Crystal & Symmetry & Case & Method & Result \\
\hline
Ti4GaO2S & P-6m2 & - & HSE & computed VBM–CBM gap 0.00 eV \\
TiVCSi & No. 25 & - & GGA-PBEsol & lowest zone-centre optic mode frequency (negative when imaginary) 28.00 cm-1 \\
TiP & No. 160 & - & AM05 & computed VBM–CBM gap 0.00 eV \\
Nb₂VMoC₄ & No. 160 & - & HSE & computed VBM–CBM gap 0.00 eV \\
InB4PSb4 & I-4 & - & GGA-PBEsol & ΔHf 0.33 eV atom⁻¹ \\
LaRhNiP₂ & No. 119 & - & HSE & elastic tensor component C33 226.7 GPa; elastic tensor component C44 90.08 GPa; Poisson's ratio from the Hill-averaged bulk and shear moduli 0.293; aggregate compressional wave velocity VP 5.605 km s⁻¹; transverse acoustic velocity vT in polycrystalline form 3.030 km s⁻¹; Debye temperature from elastic wave velocities 400.5 K \\
CsRbCaFI3 & Imm2 & - & r²SCAN & ΔHf -2.35 eV atom⁻¹ \\
LaGe₂TaO₈ & No. 119 & - & HSE & computed direct gap Eg,dir 4.926 eV \\
BaCaOTe & No. 186 & - & GGA-PBEsol & Debye temperature from elastic wave velocities 201.2 K \\
CuInSTe & No. 24 & - & GGA-PBEsol & G_Hill 22.32 GPa; E_VRH 59.68 GPa; Poisson's ratio from the Hill-averaged bulk and shear moduli 0.337; aggregate compressional wave velocity VP 4.016 km s⁻¹; transverse acoustic velocity vT in polycrystalline form 1.990 km s⁻¹; Debye temperature from elastic wave velocities 227.7 K \\
Mg₂PbSiSb₄ & No. 82 & under biaxial strain of +1.6% in the (001) plane & GGA-PBEsol & total energy per atom referenced to zero strain 2.213 meV/atom; mean in-plane normal stress in the tension-positive convention 0.665 GPa \\
CaYS2 & P4/mmm & - & vdW-DF3-opt2 & lowest zone-centre optic mode frequency (negative when imaginary) 120.4 cm-1 \\